Computed values

r2SCAN+rVV10 predicts that MgZn2S3 (space group Imm2) has a formation energy of -1.18 eV atom⁻¹.

r2SCAN+U gives Y2AlMoO6 (space group P2_1/c) a formation energy of -3.33 eV atom⁻¹.

r2SCAN+rVV10 gives Si4B30As4P (space group P-1) a formation energy of -0.19 eV atom⁻¹.

r2SCAN predicts that BaTiNb2N4 (space group P4/nmm) has a formation energy of -1.29 eV atom⁻¹.

r2SCAN predicts that LiCa2NiN2 (space group Pmmm) has a formation energy of -0.77 eV atom⁻¹.

PBEsol predicts that TiW2O6F3 (space group P3m1) has a formation energy of -2.63 eV atom⁻¹.

r2SCAN predicts that GeSi6Se12S2 (space group I-4) has a formation energy of -0.49 eV atom⁻¹.

r2SCAN gives Ca2InGa2GeSi2O12F (space group P2_1/m) a formation energy of -2.60 eV atom⁻¹.

r2SCAN+rVV10 gives YSe2S (space group Cmcm) a formation energy of -1.48 eV atom⁻¹.

r2SCAN predicts that ZrN (space group P63/mmc) has a formation energy of -1.82 eV atom⁻¹. As measured, ZrN (Fm-3m) has a formation enthalpy of -365.5 kJ/mol (298 K).

r2SCAN predicts that HgAs2 (space group P4_12_12) has a formation energy of 0.04 eV atom⁻¹.

r2SCAN+rVV10 predicts that CsHgInSe3 (space group C2/c) has a formation energy of -0.85 eV atom⁻¹.

r2SCAN+U predicts that FeRhO3 (space group C2/m) has a formation energy of -1.30 eV atom⁻¹.

r2SCAN+rVV10 predicts that As2S3 (space group P2_1) has a formation energy of -0.16 eV atom⁻¹. When As2S3 (amorphous) is measured, the formation enthalpy is -66.9 kJ/mol (298.15 K).

r2SCAN gives LiTlPbO4 (space group Imma) a formation energy of -1.14 eV atom⁻¹.

r2SCAN+rVV10 gives Ge5As5P24 (space group P-1) a formation energy of 0.00 eV atom⁻¹.

r2SCAN gives CaCoO2 (space group R-3m) a formation energy of -2.09 eV atom⁻¹.

r2SCAN predicts that SrLaAlSiO6 (space group F-43m) has a formation energy of -3.35 eV atom⁻¹.

r2SCAN+rVV10 predicts that PdSbTe (space group P2_13) has a formation energy of -0.38 eV atom⁻¹.

r2SCAN+rVV10 gives ordered Mg0.5Zn0.5BeS2 (space group I-4) a formation energy of -1.24 eV atom⁻¹.

r2SCAN predicts that Ca4Nd2Pb2CO (space group P4/mmm) has a formation energy of -1.14 eV atom⁻¹.

r2SCANh predicts that CuTa3O8 (space group P2_1/c) has a formation energy of -2.75 eV atom⁻¹.

r2SCAN gives Li2Rh (space group P6/mmm) a formation energy of -0.13 eV atom⁻¹.

r2SCAN+rVV10 gives Mo3Sb (space group Pm-3n) a formation energy of 0.08 eV atom⁻¹.